Calculated properties

compound	symmetry	theory	result
monoclinic HgInGaCl4	C2/m	r2SCAN+rVV10	volume 34 Å³ per atom
triclinic LiPbP3O9	P-1	r2SCAN+SOC	valence spin splitting 0.00 meV; valence spin splitting coefficient α 0.00 eV Å; conduction spin splitting 0.00 meV; conduction spin splitting coefficient α 0.00 eV Å